Simulation summary

C7H8BNO2 (space group P212121)
functional: r²SCAN+rVV10
elastic constant (C11): 26.6 GPa
elastic constant (C12): 10.5 GPa
elastic constant (C13): 15.1 GPa
elastic constant (C22): 32.5 GPa
elastic constant (C23): 11.4 GPa
elastic constant (C33): 23.7 GPa